crystal; symmetry; functional; result; experiment
Sc3Ga3Al; Cmcm, #63; phonons alone in r2SCAN, at 300 K; electron mean free path λ at 300 K (r2SCAN) 4.5 nm; -
CaTi3Bi4; Fmmm, #69; derived from Eliashberg theory (on r2SCAN's linear response, with PBEsol's spin-orbit correction); defect-free depairing current density jdp 0.00 MA/cm²; -
CaLa2PtO6; P21/c; r²SCAN; "shear modulus of elasticity 58 GPa; Young's modulus (Y) 154 GPa"; -
Mn2CoAl; F-43m, #216; r2SCAN, with independent particles; "thin-film extinction coefficient (k) at λ = 193 nm 2.07; index of refraction of the film at 193 nm 1.93; thickness giving an optical density (OD) of 3 at a wavelength of 193 nm 51 nm"; -
CuGaGeS4; I-4, #82; HSE06; "calculated direct band gap 2.82 eV; calculated density 3.87 g cm⁻³; energy above the lowest-energy combination of other phases 18 meV/atom"; CuGaGeS4 (tetragonal): density = 3.88 g/cm³ (calculated from lattice parameters, X-ray)
Ti2CN; R-3m; r²SCAN; "calculated density 5.16 g cm⁻³; energy above the lowest-energy combination of other phases 8 meV/atom; atomisation energy per atom 6.93 eV atom⁻¹; DOS at EF 0.33 per eV per atom"; -
Sc3PtCu2; P-3m1, #164; r²SCAN; E_f -0.65 eV atom⁻¹; -
Ca3Tl4; R-3, #148; r²SCAN; bulk modulus B 36 GPa; -